- AlIn3PAs2Sb [Pm]: DFT-PBE frequency of the highest optical mode at Γ in the computed cell 387.5 1/cm, mixing energy relative to In₄PAs₂Sb and Al₄PAs₂Sb in the Pmm2 structure 7.126 meV atom⁻¹